r2SCAN meta-GGA predicts that interstitial O2 in low-density a-InGaZnO4 (5.24 g/cm³) (charge -2, as a peroxide ion, with O bonded to Ga at 1.93 Å, Zn at 2.06 Å, and O bonded to Zn at 2.07 Å, Zn at 2.09 Å) (remark: a learned potential made the glass) has a O-O bond length of 1.501 Å, a highest harmonic wavenumber of the defect's atoms, with the host held of 834 cm-1 and a mean Bader charge of that O of -0.70 e.
r2SCAN meta-GGA gives interstitial oxygen in amorphous gallium zinc oxide (Ga:Zn = 2:1) (charge 0, as a peroxide ion, with O bonded to Ga at 1.89 Å, Ga at 2.00 Å, Zn at 2.45 Å, and O bonded to Zn at 1.97 Å, Ga at 2.07 Å) (remark: a learned potential made the glass) a O-O bond length of 1.492 Å, a highest harmonic wavenumber of the defect's atoms, with the host held of 861 cm-1 and a mean Bader charge of that O of -0.71 e.